DFT results

Q: What does DFT-LDA give for the (001) surface of Ba2Mg2ScBi4 (C2/m, no. 12) (14.4 Å slab)?
A: The work function is 2.12 eV.

Q: What does DD-r2SCANH give for Pb substituting for W in 2H-WS2 (P63/mmc) (1 in 8) (remark: doubtful: the moment doesn't fit the electron count, so bands are partly filled on this k-mesh)?
A: The total spin moment per cell is 1 μB and the maximum site-projected spin moment is 0.212 μB.

Q: What does DFT (PBEsol) give for CaCoGa6 (P4/mmm)?
A: The electronic density of states near the Fermi level (within about 0.4 eV) is 0.430 states/eV per atom.

Task: estimate the vdW-DF-C09 result for Ti4CuTe8 (F-43m).
Answer: theoretical bandgap 0.00 eV

Task: estimate the hybrid DFT (HSE06) result for the (11-20) surface of PtNi3Al6 (P3m1, no. 156) (6.1 Å slab).
Answer: theoretical bandgap 0.00 eV

Q: What does DFT (r2SCAN) give for Y2HfN3 (I4/mmm)?
A: The atomic volume is 13.5 Å³/atom.

Task: estimate the rev-vdW-DF2 result for the neutral selenium vacancy (site 1 of 5) in NbW3Se5Te3 (Cm, no. 8) (24-site supercell).
Answer: electronic density of states near the Fermi level (within about 0.4 eV) 0.325 states/eV per atom

Task: estimate the DFT-LDA result for the neutral indium vacancy (site 4 of 4) in In4Ga4As7Sb (Pm, no. 6) (32-atom cell, chemical potentials of the pure elements) (remark: doubtful: it includes the strain energy of another functional's geometry).
Answer: formation energy 3.19 eV

Q: What does DFT (PBEsol) give for Be4Si4SbNAs6 (P1, no. 1)?
A: The reflectivity at 589 nm is 37.08 %, the index of refraction at 589 nm is 4.081, the k (589 nm) is 0.358, the index of refraction at 193 nm is 1.441 and the k (193 nm) is 2.732.

Task: estimate the r2SCAN+rVV10 result for a titanium-for-hafnium substitution in BaHfN2 (P4/nmm, no. 129) (substituted fraction x = 1/8).
Answer: energy of substitution 0.29 eV

Task: estimate the DFT (r2SCAN) result for the (010) surface of TiPd (P21/m, no. 11) (6.8 Å slab).
Answer: theoretical bandgap 0.00 eV

Task: estimate the DFT (r2SCAN) result for the neutral platinum vacancy (site 4 of 4) in Ti2Pt9In (P4/mmm, no. 123) (24-atom cell, chemical potentials of the pure elements).
Answer: formation energy 1.49 eV

Task: estimate the hybrid DFT (HSE06) result for Sn substituting for Mg in MgIn8 (I4/mmm) (1 in 4).
Answer: electronic density of states near the Fermi level (within about 0.4 eV) 0.412 states/eV per atom

Task: estimate the DFT (PBEsol) result for a bromine-for-sulfur substitution (site 2 of 3) in γ-Li3PS4 (substituted fraction x = 1/16).
Answer: theoretical occupied-unoccupied gap 0.504 eV

Task: estimate the DFT (r2SCAN) result for Ba2SeTe (Pmmn).
Answer: atomic volume 40.3 Å³/atom

Task: estimate the hybrid DFT (HSE06) result for a neutral S vacancy (site 3 of 4) in ZrTaMo2S8 (P-6m2) (36-atom cell) (remark: doubtful: the cells may differ in a second way, such as a distortion that only some of them made, so their differences needn't come from the stated change).
Answer: electronic density of states near the Fermi level (within about 0.4 eV) 0.221 states/eV per atom

Q: What does HSE12s give for a sheet of VCdI4 (C2/m, no. 12) (2-layer)?
A: The maximum site-projected spin moment is 2.705 μB.

Q: What does PET-MAD-S 1.6 (machine-learned potential) give for ordered Sc8Se0.5S0.5 (P-62m, no. 189)?
A: The incompressibility is 61 GPa.

Task: estimate the PET-MAD-S 1.6 (machine-learned potential) result for Ag6Al (I4/mmm) (remark: without LO-TO splitting).
Answer: ω_max(Γ) 244 cm-1

Q: What does r2SCAN+SOC give for Hf substituting for La (site 1 of 2) in MgLa3In12 (P4/mmm) (1 in 6) (remark: doubtful: it includes the strain energy of another functional's geometry)?
A: The energy of substitution is 2.13 eV.

Task: estimate the hybrid DFT (HSE06) result for the (010) surface of GaAl4PAs4 (Cm) (8.0 Å film).
Answer: theoretical Eg^dir 1.893 eV

Task: estimate the DFT (r2SCAN) result for a bismuth-for-calcium substitution in CaLaCuSSe2 (Cmcm, no. 63) (substituted fraction x = 1/6).
Answer: energy of substitution 5.02 eV

Task: estimate the PET-MAD-S 1.6 (machine-learned potential) result for MgScRhPt (F-43m, no. 216).
Answer: lowest optical phonon frequency at Γ (imaginary shown as negative) 131.4 cm-1

Task: estimate the DFT (PBEsol) result for NiAu4Cu5 (P4/mmm, no. 123).
Answer: incompressibility 176 GPa

Q: What does GFN1-xTB (tight binding) give for SnPb3Se4 (C2/m, no. 12)?
A: The Hill-averaged shear modulus GH is 16.43 GPa, the Young's modulus (Voigt–Reuss–Hill average) is 41.84 GPa and the Poisson's ratio (Hill) is 0.274.

Q: What does MACE-MPA-0 (machine-learned potential) give for Ni3AuSn6 (R-3m, no. 166)?
A: The lowest optical phonon frequency at Γ (imaginary shown as negative) is 49.11 cm-1.

Task: estimate the DFT-LDA result for a neutral N interstitial in Ba2Pd3In (R-3m) (24-atom cell, from the pure elements) (remark: doubtful: it includes the strain energy of another functional's geometry).
Answer: formation energy -0.67 eV

Q: What does r2SCAN+D3(BJ) give for a sheet of IrSnS4 (C2/m, no. 12) (2-layer)?
A: The work function is 6.45 eV.

Q: What does HSEsol give for the neutral sulfur vacancy in UAsS (I4/mmm, no. 139) (30-site supercell) (remark: doubtful)?
A: The total spin moment per cell is 27.31 μB.

Task: estimate the DFT (r2SCAN) result for Mn4NiAuN2 (P-6m2).
Answer: electronic density of states near the Fermi level (within about 0.4 eV) 0.557 states/eV per atom, degree of spin polarisation around EF -13.28 % and maximum site-projected spin moment 3.055 μB

Q: What does hybrid DFT (HSE06) give for BaSrHfS4 (Cmmm)?
A: The unit-cell parameter a is 6.966 Å, the unit-cell edge length b is 15.41 Å, the c is 6.967 Å, the ρ is 4.724 g cm⁻³, the ⟨dNN⟩ is 2.632 Å and the average distance from Ba to its 9 nearest neighbors is 3.365 Å.

Task: estimate the DFT (PBEsol) result for a silicon-for-germanium substitution (next to 4 Ge and 4 Sn) in ordered Sn0.6Ge0.4 (Cm, no. 8) (x_Si = 25%).
Answer: electronic density of states near the Fermi level (within about 0.4 eV) 0.449 states/eV per atom